DFT results

We ran GLLB-SC on Al$_2$PSb in R3m (remark: doubtful) and found that its mean electron effective mass is 0.19 m_e. When Cd$_4$Mg$_3$ZnTe$_8$ in I$\bar{4}$m2 (at 0.5 GPa) is calculated with mBJ, the calculated band gap is 2.35 eV. When InGaAl2N4 in Cm is calculated with PBE+D4, the volume is 11.9 Å³/atom. When PtS$_2$ (platinum disulphide) in P$\bar{3}$m1 (uniaxial strain ∥ [1$\bar{1}$00]: +1.6%, transverse dimensions constant) is calculated with GFN1-xTB (tight binding), the lowest optical phonon at the zone centre (negative if imaginary) is -293.9 cm⁻¹. When Ba$_2$BiTaO$_6$ in Pmm2 is calculated with r²SCAN (remark: doubtful), the hole mass (harmonic mean over directions) is 1.059 m_e. We ran PBE on trigonal dititanium carbide in R$\bar{3}$m and found that its volume is 13.3 Å³/atom. When ScNiSb in F$\bar{4}$3m (in the unit cell of HoNiSb) is calculated with MACE-MPA-0 (machine-learned potential) (remark: without LO-TO splitting), the highest zone-center phonon frequency is 180 cm-1. We ran PBE on Ni$_4$Co$_4$CN in P4/mmm and found that its net magnetic moment is 0.80 μB/atom. When Li2CuGe in F-43m is calculated with LAK, the calculated band gap is 0.00 eV. When HfZrO4 in P-4m2 (+0.8% biaxial strain in the (001) plane) is calculated with HSE06@PBE, the calculated band gap is 6.16 eV. We ran PBE on W$_2$TiVO$_8$ in Immm (under biaxial strain of -1.2% in the (001) plane) (remark: not the ground state) and found that its density of states within about 0.4 eV of the Fermi level is 0.386 states/eV per atom, its spin polarisation near the Fermi level is 19.89 %, its largest spin moment on one atom is 1.273 μB and its mean in-plane stress, positive in tension is -7.660 GPa. When CdHg$_3$S$_3$Te in Pmm2 is calculated with PBEsol, the lattice constant a is 3.921 Å, the lattice constant b is 5.646 Å, the lattice constant c is 7.992 Å, the density is 8.805 g/cm³ and the mean distance to the nearest neighbour is 2.717 Å. When Sc2Ge2Te5 in P-3m1 (+1.6% biaxial strain in the (0001) plane, other dimensions held) is calculated with rev-vdW-DF2, the energy relative to the unstrained cell is 4.032 meV/atom and the mean in-plane stress, positive in tension is 1.428 GPa. When Ga2SbCl in R-3m is calculated with PET-MAD-S 1.6 (machine-learned potential), the volume is 24.4 Å³/atom. When SnSi$_2$O$_6$ in C2 (under biaxial strain of +0.75% in the (001) plane) is calculated with PBEsol, the lattice constant a is 9.251 Å, the lattice constant b is 4.902 Å, the lattice constant c is 5.666 Å, the density is 3.502 g/cm³, the mean distance to the nearest neighbour is 1.669 Å and the shortest distance from O to its first shell of neighbours is 1.631 Å. We ran PBE on Ba7Cr2Al2Ge9 in Fmm2 and found that its net magnetic moment is 0.37 μB/atom. We ran PET-OMat-S (machine-learned potential) on TaNbCN in P6$_3$mc (under biaxial strain of +0.8% in the (0001) plane) and found that its energy relative to the unstrained cell is 2.259 meV/atom and its mean in-plane stress, positive in tension is 3.966 GPa. When TiVGe$_4$ in F222 (uniaxial strain ε = +0.8% along [100]) is calculated with PBE, the longest distance from Ti to its first shell of neighbours is 2.892 Å and the mean transverse strain is -0.139 %. When delta′-niobium(III) nitride in P6$_3$/mmc (+1% biaxial strain parallel to (0001), zero out-of-plane strain) is calculated with PBEsol, the calculated band gap is 0.00 eV. Experimentally, unstrained NbN (phase not stated) has a band gap of 0 eV (a metal, no gap). When CdZn$_3$S$_4$ in P3m1 is calculated with LDA, the lowest optical phonon at the zone centre (negative if imaginary) is 40.85 cm⁻¹. When TaNbMo2P4 in P3m1 is calculated with PBEsol, the volume is 15.0 Å³/atom. When BeSnCTe in I2$_1$2$_1$2$_1$ is calculated with r²SCAN, the longest distance from Te to its first shell of neighbours is 2.758 Å. We ran PBE on SmMnCu$_4$Ga in Pnma and found that its volume is 15.6 Å³/atom. We ran MS2 on NbMo in Pm-3m and found that its volume is 16.5 Å³/atom. When PbTi$_2$SnO$_6$ in P4/mmm is calculated with MACE-MPA-0 (machine-learned potential) (remark: without LO-TO splitting), the highest zone-center phonon frequency is 645 cm-1. We ran PBEsol on Fe2PdNi in P4/mmm (+1.5% biaxial strain in the (001) plane) and found that its density of states within about 0.2 eV of the Fermi level is 0.648 states/eV per atom, its spin polarisation near the Fermi level is -51.43 %, its largest spin moment on one atom is 2.767 μB, its energy relative to the unstrained cell is 4.976 meV/atom and its mean in-plane stress, positive in tension is 4.303 GPa. When Co$_3$Ni$_2$Pd in P$\bar{3}$m1 is calculated with SevenNet-l3i5 (machine-learned potential), the elastic constant C44 is 69.72 GPa, the Poisson's ratio (Hill average) is 0.360, the longitudinal speed of sound in a polycrystal is 6.158 km/s, the transverse speed of sound in a polycrystal is 2.880 km/s and the elastic Debye temperature is 425.1 K. We ran GW (G0W0 from LDA) on 3C-carborundum in F$\bar{4}$3m and found that its calculated smallest direct gap is 5.716 eV. As measured, it has a smallest direct gap of 6.0 eV (cubic, 300 K). We ran PET-MAD-S 1.6 (machine-learned potential) on Cd$_4$SSe$_2$Te in Pm (under biaxial strain of +2.25% in the (010) plane) and found that its volume is 30.0 Å³/atom. We ran PBE on NiSi2 in Fm-3m and found that its density of states within about 0.2 eV of the Fermi level is 0.290 states/eV per atom and its mean Fermi velocity is 6.736 10⁵ m/s. When Rb$_2$MnFeF$_6$ in P4/mmm is calculated with r²SCAN, the net magnetic moment is 0.00 μB/atom. When RbCrV$_2$O$_7$ in P2/c is calculated with PBE+U, the lattice constant a is 8.640 Å, the lattice constant b is 4.958 Å, the lattice constant c is 6.985 Å and the β of the conventional cell is 101.1 °.